{"formula": "Al-doped Σ9 (221)[1-10] symmetric tilt grain boundary in bcc Mo", "case": "Mo-site substitution, d = 0.8 Å from the GB plane, GB area per solute 0.89 nm²", "xc": "DFT-r2SCAN", "remark": "this method missed its lab check", "segregation energy relative to a substitutional site in bulk Mo (negative = favorable segregation) [eV]": -0.23}